* rhombohedral bismuth titanium oxide (BiTiO3) (R-3c): r2SCAN meta-GGA density of states within about 0.2 eV of the Fermi level 0.388 states/eV per atom
* orthorhombic hafnium zirconium gallium antimonide (HfZr5GaSb2) (Amm2), -2% (001) biaxial strain: r2SCAN meta-GGA density of states within about 0.2 eV of the Fermi level 0.323 states/eV per atom, energy relative to the unstrained cell 11.92 meV/atom, mean in-plane stress, positive in tension -4.449 GPa
* tetragonal RuFe3Zn4 intermetallic (P4/mmm), keeping the RuFe3Al4 lattice: r2SCAN meta-GGA (remark: doubtful: it relaxed to a cell whose proportions differ from the given one's by over 8%) density of states within about 0.2 eV of the Fermi level 0.506 states/eV per atom, spin polarisation near the Fermi level -48.86 %, largest spin moment on one atom 2.802 μB
* tetragonal iron aluminum silicide (Fe4AlSi3) (P4/mmm), -2.4% (100) biaxial strain: r2SCAN meta-GGA density of states within about 0.2 eV of the Fermi level 0.329 states/eV per atom, energy relative to the unstrained cell 22.22 meV/atom, mean in-plane stress, positive in tension -14.94 GPa